Computed values

Ba2SnSe3F2 (Pnma); r²SCAN+rVV10 and r²SCAN; polaron binding energy for electrons 66 meV; e⁻ polaron eff. mass 1.4 m0
C7H3N2NaO6 (P3_121); r²SCAN+rVV10 and r²SCAN; polaron binding energy for electrons 251 meV